Formula  Space group  Case  Functional  Remark  Surface energy γ [J/m2]
GaAlNSb  Cc  (010) surface, 7.5 Å film  DFT-LDA  doubtful: it includes the strain energy of another functional's geometry  0.80
TiTaAl  P63/mmc  (10-10) surface, 3.9 Å film  DFT-LDA  doubtful: it includes the strain energy of another functional's geometry  2.75
PtNi$_{8}$ (100)  I4/mmm  7.5 Å thick layer  MEAM (force field)  -  1.87
ordered MgS$_{0.5}$Te$_{0.5}$ (11$\bar{2}$0)  R3m  8.5 Å thick layer  r2SCAN meta-GGA  -  0.38
PdTeI  P42/mmc  (001) surface, 8.4 Å film  WC  doubtful: it includes the strain energy of another functional's geometry  0.22
MgHf$_{2}$Ni$_{4}$Al (10$\bar{1}$0)  P$\bar{3}$m1  7.1 Å thick layer  N12  doubtful: it includes the strain energy of another functional's geometry  2.40
Ca4N2BrI  R-3m  (11-20) surface, 3.7 Å film  PET-MAD-S 1.6 (machine-learned potential)  -  0.52
L12 ScRh$_{3}$ (311)  -  7.0 Å thick layer  PET-OMAD-S (machine-learned potential)  -  2.21
ordered Mg$_{0.25}$Cd$_{0.75}$S$_{0.75}$Se$_{0.25}$ (010)  Cm  10.3 Å thick layer  HSE06 hybrid DFT  -  0.42
Ba$_{8}$La (100)  I4/mmm  6.3 Å thick layer  MACE-MPA-0 (machine-learned potential)  -  0.32
VNi5  Cmmm  (100) surface, 5.2 Å film  r2SCAN meta-GGA  -  2.78
Cs2TlMnCl6  Fm-3m  (110) surface, 11.2 Å film  r2SCAN meta-GGA  -  0.19
ZrNb$_{4}$Mn$_{5}$ (110)  P4/mmm  8.6 Å thick layer  HSE06 hybrid DFT  doubtful: it includes the strain energy of another functional's geometry  1.36
PtAg (0001)  R$\bar{3}$m  9.4 Å thick layer  TM  doubtful: it includes the strain energy of another functional's geometry  1.37
La$_{4}$Pd$_{2}$Ag$_{5}$ (100)  P2/m  14.8 Å thick layer  HSE06 hybrid DFT  doubtful: it includes the strain energy of another functional's geometry  0.85
CuIrS2  R-3m  (11-20) surface, 3.6 Å film  PET-OMat-S (machine-learned potential)  -  0.72
Sc$_{3}$FeGa$_{3}$Sn$_{2}$ (10$\bar{1}$0)  P$\bar{6}$2m  18.0 Å thick layer  HSE06 hybrid DFT  doubtful: it includes the strain energy of another functional's geometry  1.06
Ag$_{2}$Cu$_{5}$ (100)  I4/mmm  6.9 Å thick layer  MACE-MPA-0 (machine-learned potential)  -  1.18
Ag2GaBS4  I-4  (100) surface, 11.0 Å film  PET-MAD-S 1.6 (machine-learned potential)  -  0.69
ScPo  P63/mmc  (11-20) surface, 8.0 Å film  DFT-LDA  -  0.65
VMo$_{2}$ (010)  P2$_{1}$/m  10.9 Å thick layer  HISS  doubtful: it includes the strain energy of another functional's geometry  3.39
Ca$_{2}$Pt$_{2}$In (010)  C2/c  8.5 Å thick layer  DFT (PBEsol)  -  0.99
Cs3Cl2Br  P-3m1  (11-20) surface, 12.4 Å film  SCAN  doubtful: it includes the strain energy of another functional's geometry  0.21
Fe$_{2}$CoNi$_{3}$ (11$\bar{2}$0)  P$\bar{3}$m1  7.4 Å thick layer  HSEsol  doubtful: it includes the strain energy of another functional's geometry  1.91